Computed values

| Formula | Symmetry | Method | Result |
|---|---|---|---|
| Cu$_3$Nb$_5$Sc | P4/nmm, No. 129 | DFT (r2SCAN) | magnetic moment per atom 0.0 μB/atom |
| PbCs$_2$Ge | R3, No. 146 | DFT (r2SCAN) | volume per atom 46 Å^3/atom |
| Tl2ZnSiSe4 | I-42m | hybrid DFT (HSE06) | formation energy -0.6 eV/atom |
| Zr$_2$HfSrN$_4$ | R3m, No. 160 | the Boltzmann equation for a metal (on r²SCAN's electron-phonon coupling, with PBEsol's spin-orbit correction) | electron mean free path λ at room temperature (r2SCAN, with any SOC correction) 6.5 nm; phonon-limited electrical resistivity at room temperature (r2SCAN, including any spin-orbit correction) 33.31 μΩ-cm; line resistivity at 8 nm linewidth and 300 K (square cross-section, r2SCAN with any spin-orbit coupling correction) 50.6 μΩ-cm; Drude relaxation time at room temperature (r2SCAN, with any spin-orbit correction) 6.7 fs; ratio of the resistivity along the least conductive direction to that along the most conductive 1.07; phonon contribution to the resistivity at room temperature along the best-conducting axis 32.60 μΩ-cm |